PBEsol predicts that K₂O (#136) has a computed lowest direct band-gap energy E_dir of 0.676 eV.